Calculated properties

| formula | case | theory | remark | result |
|---|---|---|---|---|
| amorphous InGaZnO4 (cooled at 270 K/ps) | O atom (bonded to 1 In and 3 Zn; 3.00 Å from the defect) at an O vacancy holding two H (charge 0; as two H on metals; the missing O was bonded to 1 In, 1 Ga and 2 Zn; nearest metals Ga at 1.8 Å, Zn at 2.0 Å, In at 2.2 Å, Zn at 2.3 Å and In at 3.6 Å) | LAK on r2SCAN geometries | such values missed their lab check; a learned potential made the glass | ¹⁷O quadrupole coupling constant (C_Q) 2.63 MHz |
| a-SiO$_{2}$ slab with 4.1 surface OH per nm² | reaction O-H* + Mo(PhEt)2 → O-Mo(PhEt)(PhEt·H)* (Mo(PhEt)2 = bis(ethylbenzene)molybdenum) at a full inhibitor layer of trimethoxy(propyl)silane (bound by Si(nPr)(OMe)3 + H* → SiC5H13O2* + CH4O; 2.8 per nm²), 1.45 nm² cell, gas at 10 Pa | transition-state theory on r2SCAN+rVV10 | not checked against measurements; an unconfirmed saddle; one patch of a glass that a learned potential made; the slab has a lower form; with estimated vibrations | log10 of the pre-exponential factor for the reaction from the adsorbed state in s⁻¹ at 250 °C 12.7; decadic logarithm of the rate coefficient in s⁻¹ for reaction out of the adsorbed state at 250 °C -26.5 |